Computed values

| Formula | Space group | System | Theory | avg. NN distance rNN [Å] | d_min(Si–first shell) [Å] | Longest Si bond length in the first coordination shell [Å] |
|---|---|---|---|---|---|---|
| PtTiSi2 | Pmn21, #31 | (001)-plane biaxial strain: +3%, cell clamped out of plane | DFT-PBE | 2.554 | 2.530 | 2.729 |